First-principles data

When K$_5$NaS$_3$ in P-62m is calculated with LDA (remark: doubtful), the hole effective mass (harmonic mean over directions) is 0.684 m_e.